Simulation summary

1. orthorhombic magnesium germanium nitride (Pna2₁): DFT-HSE06 net magnetization 0.00 μB/atom
2. hexagonal InAcSr (P6₃/mmc): DFT-r2SCAN volumetric mass density 6.35 g/cm^3, E_compound − E_competing phases -27 meV/atom, cohesive energy (E_coh) 3.04 eV per atom, electronic density of states at the Fermi level N(EF) 0.12 per eV per atom
3. Ag2CdSiSe2S2 (Pc): DFT-r2SCAN compression modulus 56 GPa
4. (312)-oriented cubic GaMnV₆ surface (Pm3̄): DFT-r2SCAN γ_surf 2.72 J/m2
5. (100)-oriented orthorhombic Ga₃AgMg₂ surface (Pmm2): DFT-r2SCAN workfunction 3.54 eV
6. (001)-oriented monoclinic AlI₃Cl₆ surface (C2/c): r²SCAN+rVV10 γ_surf 0.19 J/m2
7. (201̄)-oriented monoclinic NiZr₃Ge₃ surface (C2/m): the study of adsorption in HSE06+D4 (starting from r²SCAN's structures) oxygen adsorption energy E_ads at the HSE06-D4 level -1.37 eV
8. Ni4AlGe3 (Cm), (510) surface, no spin: DFT-r2SCAN γ_surf 1.51 J/m2
9. orthorhombic NiLaGe₂ (Cmcm): DFT-r2SCAN compression modulus 101 GPa
10. (111)-oriented tetragonal Be₂AuTi₂ surface (P4/mbm): DFT-r2SCAN γ_surf 2.41 J/m2
11. cubic PtFe₃N (Pm3̄m): DFT-r2SCAN largest site-resolved magnetic moment 2.66 μB, μ0M 1.79 T, absolute value of the spin polarization at EF 71 %, FM stabilisation energy against the most favourable competing order 94 meV per magnetic atom; vs measured: saturation moment per atom 1.55 μB
12. hexagonal Pt₅Ba (P6/mmm): DFT-r2SCAN compression modulus 165 GPa